- Rb3K2AgBiSb (R3m): mBEEF volume 41.3 Å³ per atom
- MgZn4Se3Te2 (Cm), -1% biaxial strain in the (001) plane: r2SCAN lattice constant a 13.69 Å, lattice constant b 4.140 Å, lattice constant c 10.26 Å, density 5.067 g/cm³, mean distance to the nearest neighbour 2.496 Å, shortest distance from Zn to its first shell of neighbours 2.441 Å
- Al3GaP2As2 (Amm2), -0.8% uniaxial strain along [100]: r2SCAN static dielectric constant 10.4
- ZrSn2S5Se (P3m1): r2SCAN+D3(BJ) formation energy -0.97 eV per atom
- MgYRh4 (F-43m): PBEsol lowest optical phonon at the zone centre (negative if imaginary) 59.88 cm⁻¹, electron-phonon coupling constant λ 0.516, electrons' mean free path at 300 K 3.942 nm
- CoRh2Au (I-4m2): HSE06 theoretical band gap 0.00 eV
- MoSeTe (P63mc): optB88-vdW (remark: doubtful: it includes the strain energy of another functional's geometry) formation energy -0.26 eV per atom
- orthorhombic SZO (Pnma), -1% isotropic strain within the (001) plane: evGW0@r2SCAN theoretical band gap 5.70 eV
- ordered CdS0.4Se0.4Te0.2 (R3m): HISS volume 22.6 Å³ per atom
- Ti2PdCu (P4/mmm): RPA@r2SCAN formation energy -0.28 eV per atom
- SrMg2InZn (I4mm), with the lattice vectors of SrMg2InSn: LDA (VWN) density of states within about 0.2 eV of the Fermi level 0.656 states/eV per atom
- ordered Sn0.5Ge0.25Si0.25 (P-4m2): r2SCAN formation energy 0.10 eV per atom